We ran PBE on Co2PI (space group P-6m2) (on the lattice of Fe2PI) and found that its average nearest-neighbor distance is 2.463 angstrom and its mean distance d_avg of the 4 nearest atoms from the Co site is 2.347 angstrom.
When Ge4S3Se (space group R-3m) is calculated with PBEsol, the formation enthalpy is -0.3 eV atom⁻¹.
We ran PBE on fluorite cadmium difluoride and found that its static k value is 10. Experimentally, CdF2 (Fm-3m) has a static permittivity of 8.33 (300 K, 100 kHz to 10 MHz).
We ran PBEsol on LuYLa4O9 (space group Cm, no. 8) (+1% biaxial strain parallel to (100)) and found that its lattice parameter a is 13.41 angstrom, its lattice constant b is 3.883 angstrom, its lattice parameter c is 8.979 angstrom, its density is 7.066 g/cc, its average nearest-neighbor distance is 2.290 angstrom and its minimum first-shell distance around Y is 2.217 angstrom.
We ran r2SCAN on rock salt lanthanum monosulphide and found that its electronic DOS in a window of about ±0.2 eV centered on the Fermi energy is 0.544 states/eV per atom and its mean Fermi speed is 7.373 10⁵ m/s.
We ran LDA on LuGaO3 (space group R3c) and found that its hole effective mass (harmonic mean over directions) is 4.000 m_0, its VRH shear modulus G is 72.65 GPa, its Hill-averaged Young's modulus is 190.7 GPa, its single-crystal elastic constant C11 is 336.4 GPa and its single-crystal elastic constant C12 is 183.9 GPa.
When Ca3SnSe4 (space group Pmmm) is calculated with MACE-MPA-0 (machine-learned potential), the K0 is 46 GPa.
We ran PBE on Al3NiPt (space group P3m1, no. 156) and found that its electronic DOS in a window of about ±0.2 eV centered on the Fermi energy is 0.209 states/eV per atom.